DFT results

conversion of adsorbed CH₃CH and adsorbed oxygen into adsorbed CH₃C and adsorbed OH on Rh(100); RPBE//rev-vdW-DF2; activation barrier from reactants adsorbed at infinite separation: 0.56 eV